Calculated properties

compound  space group  system  method  remark  result
uncovered (0001) face of ruthenium  -  band of the antisymmetric Ga-C stretch of CH3 bonded to Ga (one mode per cell) at the reacting site after the step GaMe3 → GaMe2* + Me*, cell covering 1.0 square nanometres  rev-vdW-DF2  such values missed their lab check in r2SCAN+rVV10; the product may have lower forms  harmonic normal-mode frequency 511 cm⁻¹
OH-terminated α-cristobalite SiO2(101) with 4.9 single Si-OH groups per nm²  -  band of the O-H stretch of hydrogen-bonded OH bonded to Hf and Si (one mode per cell) at the reacting site after the step O-HfCl3* + H2 → O-HfHCl2* + HCl (earlier: HfCl4 binds at O-H and loses Cl as HCl), cell covering 1.6 square nanometres  HSE06-D3(BJ)  such values missed their lab check in r2SCAN+rVV10; the product may have lower forms  harmonic normal-mode frequency 3659 cm⁻¹
HfO4Zr  Pc, No. 7  O–Si defect pair (O_{i}–Si_{Hf}), polar orthorhombic phase, Hf and Zr in alternate (001) planes, charge -2, at a 3-fold site of O, C1 symmetry, local vibrational mode: the highest of 3 found about its light atoms, mainly a stretch of Si-O  PBEsol at r2SCAN's lattice  its lab check passed, but had no case like this  mode frequency (harmonic) 833 cm⁻¹
Ge  -  O–N defect pair (O_{i}–N_{Ge}), at the measured lattice, charge +1, Cs symmetry, local vibrational mode: the 5th highest of 5  r2SCAN  -  mode frequency (harmonic) 368 cm⁻¹; ν̃_harm (¹⁴N → ¹⁵N at the defect's N) 357 cm⁻¹
amorphous InGaZnO4 with 6.9 OH/nm²  -  band of the W-O stretch of OH bonded to Ga and W (one mode per cell) at the reacting site after the step O-WF5* + H2O → O-WF4(OH)* + HF (earlier: WF6 binds at O-H and loses F as HF), cell covering 1.2 square nanometres  rev-vdW-DF2  such values missed their lab check in r2SCAN+rVV10; one small patch, and a learned potential made the glass; the product may have lower forms  harmonic normal-mode frequency 399 cm⁻¹
adsorbate-free GaN(10-10)  -  band of the rock of CH3 bonded to Si (mixed with the antisymmetric Si-C stretch of CH3 bonded to Si; the 2nd highest in wavenumber of 3 such; one mode per cell) at the reacting site after the step SiMe3(NMe2) → SiMe3* + NMe2*, cell covering 1.0 square nanometres  r2SCAN+rVV10  the product may have lower forms  harmonic normal-mode frequency 779 cm⁻¹; harmonic frequency with H replaced by D 633 cm⁻¹
Si(001)-2×1 surface without adsorbates  -  band of the bend of SiH bonded to C and two Si (mixed with the antisymmetric Si-C stretch of C bonded to four Si; skeletal bend at C bonded to four Si; the lower in wavenumber of 2 such; one mode per cell) at the reacting site after the step SiH2Cl2(g) → SiHCl2* + H* (at the two atoms of one dimer (bare Si and bare C)), cell covering 2.4 square nanometres  rev-vdW-DF2  the product may have lower forms; less sure, as it couples to atoms that were held  harmonic normal-mode frequency 580 cm⁻¹
ferroelectric orthorhombic HfO2  -  H–Ti defect pair (H_{i}–Ti_{Hf}), charge -3, C1 symmetry, local vibrational mode: the highest of 3  r2SCAN  -  mode frequency (harmonic) 1561 cm⁻¹; harmonic frequency with the defect's H replaced by D 1115 cm⁻¹
4H-CSi  -  P–Cl defect pair (PSi–ClC), 4H polytype, charge +2, Cs symmetry, local vibrational mode: the 3rd highest of 3, mostly of atoms other than the defect's P, in a phonon gap  PBEsol at r2SCAN's lattice  its lab check passed, but had no case like this  mode frequency (harmonic) 661 cm⁻¹
β-Si3N4(0001) with 6.0 NH2/nm² and 6.0 NH/nm²  -  band of the rock of NH2 bonded to Si (2 modes per cell) at the reacting site after the step N-H* + Mo(NtBu)2(NMe2)2 → N-Mo(NtBu)2(NMe2)* + HNMe2, cell covering 1.5 square nanometres  PBEsol  such values missed their lab check in r2SCAN+rVV10; the product may have lower forms  harmonic band position averaged over modes with intensities as weights 878 cm⁻¹
OH-terminated α-Al2O3(0001) with 15.3 bridging OH nm⁻²  -  band of the bend of OH bonded to two Al (the higher in wavenumber of 2 such; 2 modes per cell) at the reacting site before the step O-SiMe3* + TiCl4 → O-TiCl3* + SiMe3Cl (earlier: SiMe3(NMe2) binds at O-H and loses NMe2 as HNMe2), cell covering 1.4 square nanometres  PBEsol  such values missed their lab check in r2SCAN+rVV10  harmonic band position averaged over modes with intensities as weights 950 cm⁻¹
monoclinic O2Zr  P21/c, No. 14  Sr–Si defect pair (SrZr–SiZr), charge -2, C1 symmetry, local vibrational mode: the 2nd highest of 3, mainly a stretch of O-Si  HSE06 at r2SCAN's lattice  its lab check passed, but had no case like this; the structure may be metastable in r2SCAN  mode frequency (harmonic) 928 cm⁻¹
H/Si0.5Ge0.5(100)-(2×1) with two H per dimer (one on each atom)  -  band of the Ge-H stretch of GeH bonded to three Si (one mode per cell) at the reacting site before the step Si-H* + Hf(NEtMe)4 → Si-Hf(NEtMe)3* + HNEtMe, cell covering 1.2 square nanometres  r2SCAN+rVV10  one random arrangement of the alloy  harmonic normal-mode frequency 2067 cm⁻¹; fundamental frequency in the Morse oscillator model 1985 cm⁻¹; harmonic frequency with H replaced by D 1471 cm⁻¹
hexagonal La2O3  P-3m1  Y on La's site next to interstitial H, charge -1, Cs symmetry, local vibrational mode: the 3rd highest of 4  PBEsol at r2SCAN's lattice  -  ω_harm (70-site cell, 1 k-point) 734 cm⁻¹
CdTe  -  P–In defect pair (PTe–InCd), charge 0, C3v symmetry, local vibrational mode: the 2nd highest of 2, 2-fold degenerate  PBEsol at r2SCAN's lattice  -  ω_harm (64-site cell, 1 k-point) 281 cm⁻¹